DFT results

Na3YI2Br4 (P21/c)
functional: an estimate of Ce³⁺'s light (r2SCAN+U ΔSCF and a learned potential's force constants, scaled to measurement)
estimated energy of Ce³⁺'s 5d-4f emission: 3.25 eV

Rb2PdGeO4 (P42/n)
functional: r2SCAN
electronic permittivity by r2SCAN: 3.01

CaRhGe3 (Pm-3n)
functional: PBEsol
shear modulus: 41 GPa
Young's modulus: 109 GPa

CdGa2O4 (R-3m)
functional: HSE06
complexity factor of the electrons in HSE06: 1
electron mass in HSE06, in the lightest direction: 0.25 mₑ
electron mass in HSE06, in the heaviest direction: 0.27 mₑ
least vertical distance from the electrons' band to the next, near its edge, in HSE06: 2.95 eV
assured complexity factor of the electrons in HSE06: 1
assured density-of-states mass of the electrons in HSE06: 0.26 mₑ